Formula; Case; Method; Remark; Cl 2p3/2 CLS in the initial-state approximation, relative to Cl bonded to Mo in isolated MoO₂Cl₂ molecules [eV]
H-terminated Si(111) (one H per top-layer Si atom); "Cl atom (in ClMoO2; bonded to Mo) of the adsorbed product of the step Si-H* + MoO2Cl2 → Si-MoO2Cl* + HCl, adsorbed at an areal density of 0.87/nm²"; r²SCAN ΔSCF on r²SCAN+rVV10 geometries; "not checked against measurements; the product may have lower forms"; -0.60